Within r2SCAN+rVV10 with HSE06 band edges, IrO2 (100) (P42/mnm)/BiFeO3 (11-20) (R3c) (remark: this method failed a lab check: a barrier's change between two metals on one substrate) is found to have a ΦBn of 1.47 eV and a ΦBp of 1.91 eV.
Within r2SCAN with HSE06 band edges, a HfRh3 contact on GaAs (100) (remark: this method failed its lab check) is found to have a ΦBn of 0.55 eV and a ΦBp of 0.68 eV.
Within r2SCAN+rVV10 with HSE06 band edges, the Au (111)/TeO2 (100) interface is found to have a ΦBn of 2.42 eV.
Within r2SCAN+rVV10 with HSE06 band edges, the TiN (001)/CaZrO3 (001) interface is found to have a ΦBn of 1.15 eV.